First-principles data

formula, system, theory, remark, minimum interatomic distance to Ga [angstrom]
an extra Ga atom in hydrogenated amorphous silicon carbonitride (SiCN:H) with 21% H, "charge +3, mean over cells' lowest sites", r2SCAN, this method missed its lab check; the glass is a bond-switching model; the guest binds to a flaw of the glass in some cells, 1.80